DFT results

MoCl$_{4}$* dissociation to MoCl$_{3}$* and Cl* on the Mo/N termination of β-Mo$_{2}$N(001) by r2SCAN+rVV10//rev-vdW-DF2 (remark: the same calculation in rev-vdW-DF2 missed its lab check; may include the slab's own magnetism; it probably has a faster way to split) → activation barrier relative to the adsorbed reactant 0.90 eV
freestanding ZrO$_{2}$ membrane with (001) faces and 6 cation layers, derived from the polar oIII polymorph (Pca2_1), polar axis [001], coverage of 2 H$_{2}$O per 27 Å² on each face, with 1 H⁺ per 27 Å² shifted from the positive face to the negative face by one-shot HSE06 on r2SCAN+rVV10 orbitals and geometries (remark: not checked against measurements; sensitive to the arrangement of H; the k-mesh can miss a band edge) → bulk-referenced electron affinity (positive polarization face) 1.18 eV, EA (bulk band edge, negative polar face) 0.66 eV
N⁺ production from gas-phase NH⁺ by loss of atomic hydrogen by ωB97M-V//ωB97X-D3(BJ) (remark: not checked against measurements; a ground state's spin is unsure) → 0 K dissociation energy 4.54 eV
the gas-phase dissociative electron attachment e⁻ + Ru(CO)3(NCMe) → Ru(CO)2(NCMe)⁻ + CO, NCMe: acetonitrile by r2SCAN-D4//ωB97X-D3(BJ) (remark: not checked against measurements) → thermodynamic threshold (T = 0 K) 0.78 eV